compound & symmetry & case & method & lattice constant a [Å] & lattice constant c [Å] & mean distance from the doped site to its 8 nearest neighbours [Å] & change in volume per atom [%] \\
\hline
Ni8In2P & P4/mmm & Te substituting for P, 1 in 4 & r²SCAN & 3.707 & 10.09 & 2.421 & 2.470 \\